CdSc2InN [P4/mmm] was studied in GGA-PBEsol, where its lowest q = 0 optical phonon frequency ν<sub>opt</sub> (minus sign if imaginary) equals 76.09 1/cm, its phonon resistivity ρ<sub>ph</sub> perpendicular to c at T = 300 K equals 24.15 μΩ cm, its phonon-limited electrical resistivity ρ<sub>c</sub> at 300 K equals 29.16 μΩ cm, its electron-phonon coupling constant λ equals 0.334 and its mean free path of electrons at 300 K equals 6.859 nm.